First-principles data

Q: What does DFT-HSE06 give for free-standing 2H-MoTe2 monolayer with Mn at the Mo site (remark: a hybrid suits the metal reservoir poorly; not checked against measurements)?
A: The formation energy when neutral (from α-Mn and bcc Mo) is 1.22 eV.

Q: What does DFT-HSE06 give for zinc substituting for tin in a free-standing black-phosphorus-like puckered SnSe monolayer (remark: not checked against measurements)?
A: The formation energy when neutral (from hcp Zn and α-Sn) is -0.30 eV.

Task: estimate the r2SCAN+rVV10 result for Cu adsorbed on free-standing single-layer InSe (remark: the same atoms are lower as another defect; not checked against measurements).
Answer: formation energy when neutral (from fcc Cu) 2.28 eV

Task: estimate the r2SCAN+rVV10 result for Ti on Mo's site beside an adatom of H in free-standing monolayer 2H-MoS2 (remark: the same atoms are lower as another defect; not checked against measurements).
Answer: formation energy when neutral (from hcp Ti, H2 gas and bcc Mo) -0.11 eV

Q: What does r2SCAN+rVV10 give for Cl substituting for Se in free-standing monolayer 1T-PtSe2 (remark: a lower bound, as the guest's own compounds aren't counted; not checked against measurements)?
A: The formation energy when neutral (Pt-rich, with Cl from Cl2 gas) is -0.23 eV and the formation energy when neutral (Se-rich, with Cl from Cl2 gas) is 0.30 eV.

Task: estimate the r2SCAN+rVV10 result for Te substituting for Se in free-standing monolayer 1T-ZrSe2 (remark: not checked against measurements).
Answer: formation energy when neutral (from solid Te and solid Se) 0.83 eV

Task: estimate the r2SCAN+rVV10 result for O_S in a penta-PdS2 single layer without substrate (remark: a lower bound, as the guest's own compounds aren't counted; not checked against measurements).
Answer: formation energy when neutral (S-rich, with O from O2 gas) -0.24 eV and formation energy when neutral (Pd-rich, with O from O2 gas) -0.57 eV

Q: What does rev-vdW-DF2 give for Mo on S's site in free-standing monolayer 2H-WS2 (remark: a lower bound, as the guest's own compounds aren't counted; not checked against measurements)?
A: The formation energy when neutral (W-rich, with Mo from bcc Mo) is 4.38 eV and the formation energy when neutral (S-rich, with Mo from bcc Mo) is 5.62 eV.

Q: What does DFT-HSE06 give for free-standing 2H-WSe2 monolayer with Al at the Se site (remark: not checked against measurements)?
A: The formation energy when neutral (from fcc Al and solid Se) is 3.78 eV.

Q: What does r2SCAN+rVV10 give for free-standing 2H-MoSe2 monolayer with F at the Se site (remark: a lower bound, as the guest's own compounds aren't counted; not checked against measurements)?
A: The formation energy when neutral (Mo-rich, with F from F2 gas) is -1.89 eV and the formation energy when neutral (Se-rich, with F from F2 gas) is -0.86 eV.

Task: estimate the r2SCAN+rVV10 result for Cd-for-Ga substitution in a freestanding monolayer of GaSe (remark: a lower bound, as the guest's own compounds aren't counted; not checked against measurements).
Answer: formation energy when neutral (Ga-rich, with Cd from hcp Cd) 1.25 eV and formation energy when neutral (Se-rich, with Cd from hcp Cd) -0.01 eV

Task: estimate the rev-vdW-DF2 result for Mo-for-Si substitution in a freestanding monolayer of MoSi2N4 (remark: not checked against measurements).
Answer: formation energy when neutral (from bcc Mo and diamond-structure Si) 4.57 eV

Task: estimate the r2SCAN+rVV10 result for an interstitial atom of Ga sitting inside the free-standing GaS monolayer (remark: the same atoms are lower as another defect; not checked against measurements).
Answer: formation energy when neutral (from solid Ga) 3.50 eV, formation energy when neutral (Ga-rich) 3.50 eV and formation energy when neutral (S-rich) 4.96 eV

Task: estimate the r2SCAN+rVV10 result for an adatom of Ni on free-standing monolayer 1T-HfSe2 (remark: not checked against measurements).
Answer: formation energy when neutral (from fcc Ni) 0.83 eV

Q: What does r2SCAN+rVV10 give for In_ad on free-standing ML h-BN (remark: not checked against measurements)?
A: The formation energy when neutral (from solid In) is 2.32 eV.

Q: What does r2SCAN+rVV10 give for Nb on W's site in free-standing monolayer WSi2N4 (remark: a carrier spreads over the cell; not checked against measurements)?
A: The formation energy when neutral (from bcc Nb and bcc W) is -0.37 eV.

Q: What does rev-vdW-DF2 give for Br on S's site in free-standing monolayer 1T-PtS2 (remark: not checked against measurements)?
A: The formation energy when neutral (from solid Br and α-S) is 0.98 eV.

Q: What does DFT-HSE06 give for Al substituting for Sn in free-standing monolayer 1T-SnSe2 (remark: not checked against measurements)?
A: The formation energy when neutral (from fcc Al and α-Sn) is -0.12 eV.

Q: What does rev-vdW-DF2 give for Hf interstitial within a freestanding 1T-HfS2 monolayer (remark: depends on the cell's size; a carrier spreads over the cell; the same atoms are lower as another defect; not checked against measurements)?
A: The formation energy when neutral (from hcp Hf) is 1.81 eV, the formation energy when neutral (Hf-rich) is 1.81 eV and the formation energy when neutral (S-rich) is 6.53 eV.

Task: estimate the rev-vdW-DF2 result for C on Cl's site in free-standing monolayer BiOCl (remark: the same atoms are lower as another defect; not checked against measurements).
Answer: formation energy when neutral (from graphite and Cl2 gas) 8.04 eV